Computed values

With GGA-PBEsol, we obtain for B2 CoFe (Pm-3m) (-1.2% biaxial strain in the (110) plane) a wavenumber of the lowest-lying optical phonon at the Brillouin zone centre (negative if imaginary) of 251.8 cm⁻¹.
Calculations on tetragonal Ga3AsN2 (#119) with PET-OMat-S (machine-learned potential) yield a mean atomic volume of 15.1 Å³ per atom.
With r²SCAN, we obtain for orthorhombic Al4P3Sb (#38) a mean atomic volume of 22.6 Å³ per atom.
Calculations on triclinic ZnBeGe2Sb3P (#1) with r²SCAN yield a hole effective mass m_h* harmonically averaged over directions of 0.129 m_e.
With GGA-PBEsol, we obtain for orthorhombic Rh2Ti (#65) (remark: doubtful) a D_calc of 10.04 g/cm^3.
Calculations on monoclinic InHf2Mg (#12) with r²SCAN yield a D_calc of 9.701 g/cm^3 and a mean nearest-neighbour (NN) distance of hafnium for a coordination number of 12 of 3.108 Å.
With DFT-LDA, we obtain for hexagonal Ta2N (#162) a theoretical bandgap energy of 0.00 eV. In the lab, Ta2N (phase not stated) shows a band gap of 0 eV (metallic, no gap).
With GW (G₀W₀@PBEsol), we obtain for NiAs-type BaO (P63/mmc starting geometry) a theoretical bandgap energy of 3.70 eV. Experimentally, BaO (rocksalt, Fm-3m) has a band gap of 4.0 eV.
Calculations on rhombohedral CaB2SiO6 (#148) with MACE-MPA-0 (machine-learned potential) yield a wavenumber of the lowest-lying optical phonon at the Brillouin zone centre (negative if imaginary) of 181.6 cm⁻¹.
Calculations on AlB3As4 (R3m) (at 8 GPa) with GFN1-xTB (tight binding) yield a density of states N(E) averaged over approximately E_F ± 0.2 eV of 0.076 states/eV per atom.
With rev-vdW-DF2, we obtain for hexagonal CuLaTe (#187) (lattice parameters set to LaPdTe values) a density of states N(E) averaged over approximately E_F ± 0.2 eV of 0.243 states/eV per atom and a mean Fermi speed of 3.463 10⁵ m/s.
With rVV10, we obtain for Sr2Fe2OSe2F2 (I4/mmm) (at 4 GPa) a density of states N(E) averaged over approximately E_F ± 0.2 eV of 0.495 states/eV per atom, a spin polarization around the Fermi energy of -1.83 % and a largest local spin magnetic moment μ_spin of 3.108 Bohr magnetons.
Calculations on monoclinic AuLiP2 (#8) with GGA-PBEsol yield a bulk modulus of 36 GPa.
Calculations on trigonal Cu2CaSe2 (#164) with HSEsol yield a theoretical bandgap energy of 1.86 eV.
With rMS-RPBEl, we obtain for orthorhombic Cd2Fe (#63) a magnetization M of 0.89 μB per atom.
With r2SCAN0, we obtain for monoclinic HgCdMg2Te4 (#6) a MgCdTe2–MgHgTe2 mixing energy (Amm2 endmembers as reference) of 0.136 meV atom⁻¹.